Simulation summary

When the band of the Si-O stretch of OH bonded to Si (mixed with the bend of OH bonded to Si; motion of the slab's own bonds; 6 modes per cell) at the reacting site before the step O-H* + Mo(NtBu)2(NMe2)2 → O-Mo(NtBu)2(NMe2)* + HNMe2 on (101)-oriented alpha-cristobalite SiO₂ with 4.9 Q3 Si-OH surface sites per nm² (1.6 nm² cell) is calculated with rev-vdW-DF2 (remark: not checked against measurements), the infrared intensity (per cell, field normal to the surface) is 410 km/mol. When the band of the rock of SiH2 bonded to two O (mixed with the skeletal bend at SiH2 bonded to two O; one mode per cell) at the reacting site after the step O-H* + O-SiH3* → (O)2SiH2* + H2 (earlier: SiH3(NiPr2) binds at O-H and loses NiPr2 as HNiPr2) on amorphous InGaZnO4 with 6.9 OH per nm² (1.2 nm² cell) is calculated with r2SCAN+rVV10 (remark: not checked against measurements; one small patch, and a learned potential made the glass; the product may have lower forms), the infrared intensity (per cell, field normal to the surface) is 29 km/mol. We ran r2SCAN+rVV10 on the band of the Si-H stretch of SiH bonded to three Si (2 modes per cell) at the reacting site before the step SiH3* → SiH* + H2(g) (at two bonded surface atoms (Si-SiH3 and Si-H)) on otherwise H-saturated Si(110) surface (1.3 nm² cell) (remark: not checked against measurements) and found that its infrared intensity (per cell, field normal to the surface) is 17 km/mol. We ran r2SCAN+rVV10 on the band of the C-H stretch of CH2 bonded to C and two Ru (the higher in wavenumber of 2 such; 2 modes per cell) at the reacting site after the step Et* → CH2=CH2* + H* (earlier: Et is adsorbed alone) on clean Ru(0001) surface (1.0 nm² cell) (remark: not checked against measurements; the product may have lower forms) and found that its infrared intensity (per cell, field normal to the surface) is 0.5 km/mol. We ran r2SCAN+rVV10 on the band of the antisymmetric deformation of CH3 bonded to C (mixed with the antisymmetric deformation of CH3 bonded to N; 12 modes per cell) at the reacting site after the step N-H* + Mo(NtBu)2(NMe2)2 → N-Mo(NtBu)2(NMe2)* + HNMe2 on β-Si3N4(0001) with 6.0 NH2 and 6.0 NH per nm² (1.5 nm² cell) (remark: not checked against measurements; the product may have lower forms) and found that its infrared intensity (per cell, field normal to the surface) is 7.6 km/mol. We ran DFT (PBEsol) on the band of the bend of OH bonded to three Al (the 3rd highest in wavenumber of 4 such; one mode per cell) at the reacting site after the step O-H* + SiMe3(NMe2) → O-SiMe3* + HNMe2 on hydroxylated α-Al2O3(1-102), with 4.1 terminal OH and 4.1 bridging OH per nm² (1.2 nm² cell) (remark: not checked against measurements; the product may have lower forms; rough, from few k-points) and found that its infrared intensity (per cell, summed over both in-plane directions) is 74 km/mol.